Computed values

gaseous B(vinyl) (name: vinylboron) was studied in ωB97M-V//ωB97X-D3(BJ), where its C 2p character of the added electron's orbital in the geometry-optimised anion equals 57 %, its B 2p character of the added electron's orbital in the geometry-optimised anion equals 40 % and its r.m.s. radius of the attached electron's orbital in the geometry-optimised anion equals 2.0 Å.
Within ωB97M-V//ωB97X-D3(BJ), gaseous Ru(PhEt)(C4H6) (name: (butadiene)(ethylbenzene)ruthenium) (remark: the ion is at best metastable) is found to have a C 2p character of the added electron's orbital in the geometry-optimised anion of 75 %, a Ru 4d character of the added electron's orbital in the geometry-optimised anion of 14 %, a proportion of the additional electron's orbital in the relaxed negative ion not described by the free atoms' occupied shells of 6 % and a r.m.s. radius of the attached electron's orbital in the geometry-optimised anion of 2.3 Å.
gaseous HfCl4(py) (name: tetrachloro(pyridine)hafnium) was studied in ωB97M-V//ωB97X-D3(BJ), where its C 2p character of the added electron's orbital in the geometry-optimised anion equals 70 %, its N 2p character of the added electron's orbital in the geometry-optimised anion equals 18 %, its Hf 5d character of the added electron's orbital in the geometry-optimised anion equals 8 % and its r.m.s. radius of the attached electron's orbital in the geometry-optimised anion equals 2.2 Å.
Within ωB97M-V//ωB97X-D3(BJ), gaseous IrCp(CO)(PF3) (name: carbonyl(cyclopentadienyl)(trifluorophosphine)iridium) is found to have a C 2p character of the added electron's orbital in the geometry-optimised anion of 33 %, an Ir 5d character of the added electron's orbital in the geometry-optimised anion of 30 %, a P 3s character of the added electron's orbital in the geometry-optimised anion of 10 %, an O 2p character of the added electron's orbital in the geometry-optimised anion of 5 %, a P 3p character of the added electron's orbital in the geometry-optimised anion of 4 % and a proportion of the additional electron's orbital in the relaxed negative ion not described by the free atoms' occupied shells of 8 %.
Within ωB97M-V//ωB97X-D3(BJ), gaseous AuMe2 (name: dimethylgold) is found to have a C 2p character of the added electron's orbital in the geometry-optimised anion of 63 %, an Au 6s character of the added electron's orbital in the geometry-optimised anion of 16 %, an Au 5d character of the added electron's orbital in the geometry-optimised anion of 12 %, a C 2s character of the added electron's orbital in the geometry-optimised anion of 6 % and a r.m.s. radius of the attached electron's orbital in the geometry-optimised anion of 1.9 Å.
Within ωB97M-V//ωB97X-D3(BJ), gaseous InH3(CO) (name: carbonyltrihydridoindium) is found to have a C 2p character of the added electron's orbital in the geometry-optimised anion of 52 %, an O 2p character of the added electron's orbital in the geometry-optimised anion of 23 %, a H 1s character of the added electron's orbital in the geometry-optimised anion of 6 %, an In 5p character of the added electron's orbital in the geometry-optimised anion of 6 %, a proportion of the additional electron's orbital in the relaxed negative ion not described by the free atoms' occupied shells of 8 % and a r.m.s. radius of the attached electron's orbital in the geometry-optimised anion of 1.9 Å.
gaseous SiCl2(py) (name: dichloro(pyridine)silicon) was studied in ωB97M-V//ωB97X-D3(BJ), where its C 2p character of the added electron's orbital in the geometry-optimised anion equals 74 %, its N 2p character of the added electron's orbital in the geometry-optimised anion equals 21 % and its r.m.s. radius of the attached electron's orbital in the geometry-optimised anion equals 2.0 Å.
Within ωB97M-V//ωB97X-D3(BJ), gaseous InMe2(acac) (name: (acetylacetonato)dimethylindium) is found to have a C 2p character of the added electron's orbital in the geometry-optimised anion of 63 %, an O 2p character of the added electron's orbital in the geometry-optimised anion of 22 %, a H 1s character of the added electron's orbital in the geometry-optimised anion of 9 %, a proportion of the additional electron's orbital in the relaxed negative ion not described by the free atoms' occupied shells of 5 % and a r.m.s. radius of the attached electron's orbital in the geometry-optimised anion of 2.1 Å.
gaseous Ni(CO)3(py) (name: tricarbonyl(pyridine)nickel) was studied in ωB97M-V//ωB97X-D3(BJ), where its C 2p character of the added electron's orbital in the geometry-optimised anion equals 69 %, its N 2p character of the added electron's orbital in the geometry-optimised anion equals 26 % and its r.m.s. radius of the attached electron's orbital in the geometry-optimised anion equals 2.1 Å.
gaseous RuCpMe(CO)2 (name: dicarbonyl(cyclopentadienyl)(methyl)ruthenium) was studied in ωB97M-V//ωB97X-D3(BJ), where its C 2p character of the added electron's orbital in the geometry-optimised anion equals 44 %, its Ru 4d character of the added electron's orbital in the geometry-optimised anion equals 26 %, its O 2p character of the added electron's orbital in the geometry-optimised anion equals 15 %, its C 2s character of the added electron's orbital in the geometry-optimised anion equals 9 %, its proportion of the additional electron's orbital in the relaxed negative ion not described by the free atoms' occupied shells equals 5 % and its r.m.s. radius of the attached electron's orbital in the geometry-optimised anion equals 2.1 Å.
Within ωB97M-V//ωB97X-D3(BJ), gaseous CH3CO (name: acetyl radical) is found to have a C 2p character of the added electron's orbital in the geometry-optimised anion of 37 %, an O 2p character of the added electron's orbital in the geometry-optimised anion of 29 %, a C 2s character of the added electron's orbital in the geometry-optimised anion of 17 %, a H 1s character of the added electron's orbital in the geometry-optimised anion of 6 %, a proportion of the additional electron's orbital in the relaxed negative ion not described by the free atoms' occupied shells of 12 % and a r.m.s. radius of the attached electron's orbital in the geometry-optimised anion of 1.8 Å.
Within ωB97M-V//ωB97X-D3(BJ), gaseous ScCl3(CO) (name: carbonyltrichloroscandium) is found to have a C 2p character of the added electron's orbital in the geometry-optimised anion of 36 %, a Sc 3d character of the added electron's orbital in the geometry-optimised anion of 25 %, an O 2p character of the added electron's orbital in the geometry-optimised anion of 18 %, a Cl 3p character of the added electron's orbital in the geometry-optimised anion of 6 %, a proportion of the additional electron's orbital in the relaxed negative ion not described by the free atoms' occupied shells of 14 % and a r.m.s. radius of the attached electron's orbital in the geometry-optimised anion of 1.8 Å.